DFT results

When the point defect Cd_In^0 in CdInAlO4 (Imma) (cell size N_atoms = 28) is calculated with PBE, the computed widest gap near the Fermi level is 1.064 eV and the computed gap between filled and empty levels is 0.000 eV.
When the point defect Si_Ge^0 (site 7 of 9) in Ge9Si5 (Cm) (cell size N_atoms = 42) is calculated with HSE06@PBE, the computed widest gap near the Fermi level is 0.986 eV and the computed gap between filled and empty levels is 0.986 eV.
We ran PBE on HfSnSi2O8 (Cmm2) and found that its computed widest gap near the Fermi level is 2.435 eV and its computed gap between filled and empty levels is 2.435 eV.
When Cd2Zn3S4Se (Cm) is calculated with vdW-DF, the computed widest gap near the Fermi level is 1.485 eV and the computed gap between filled and empty levels is 1.485 eV.